Calculated properties

Ti8Co2PdSb4 [I-42m]
functional: r2SCAN
V<sub>zz</sub> at the Ti nucleus: 2.18 ×10²¹ V/m²
asymmetry parameter of the electric field gradient at Ti: 0.92
Ti quadrupolar coupling constant C<sub>Q</sub> (absolute value): 13.0 MHz
Ti NQR frequency ν<sub>NQR</sub> (highest line): 2.54 MHz
V<sub>zz</sub> at the Co nucleus: 1.36 ×10²¹ V/m²
asymmetry parameter of the electric field gradient at Co: 0.43